compound & system & theory & remark & thermochemical onset at 0 K [eV] \\
\hline
the gas-phase ion-pair formation e⁻ + GeF2Br → GeFBr⁺ + F⁻ + e⁻ & - & PBE0-D3(BJ)//ωB97X-D3(BJ) & not checked against measurements & 10.14 \\
dissociative ionization of gaseous SbHF₂ into SbF₂ + H⁺ + 2 e⁻ by electron impact & - & B2GP-PLYP-D3(BJ)//ωB97X-D3(BJ) & not checked against measurements & 16.19 \\
gas-phase dissociative ionization e⁻ + SiMe2Cl2 → SiMe2Cl⁺ + Cl + 2 e⁻ & - & r2SCAN-D4//ωB97X-D3(BJ) & not checked against measurements & 11.63 \\
dissociative ionization of gaseous InCl(NH₂) into In(NH₂) + Cl⁺ + 2 e⁻ by electron impact & - & B2GP-PLYP-D3(BJ)//ωB97X-D3(BJ) & not checked against measurements & 15.07 \\
the gas-phase dissociative ionization e⁻ + CaCl2 → CaCl + Cl⁺ + 2 e⁻ & - & r2SCAN-D4//ωB97X-D3(BJ) & not checked against measurements & 18.01 \\
dissociative ionization of gaseous H₂SO₄ into HOSO₃ + H⁺ + 2 e⁻ by electron impact & parent molecule: sulfuric acid & CCSD(T)//ωB97X-D3(BJ) & not checked against measurements & 18.29 \\
gas-phase ion-pair formation e⁻ + ZnEt(OH) → ZnEt⁺ + OH⁻ + e⁻ & - & PBE0-D3(BJ)//ωB97X-D3(BJ) & not checked against measurements & 9.56 \\
AlH⁻ + NH₃ channel of dissociative attachment to AlH(NH₃) in the gas phase & - & ωB97M-V//ωB97X-D3(BJ) & not checked against measurements & 0.43 \\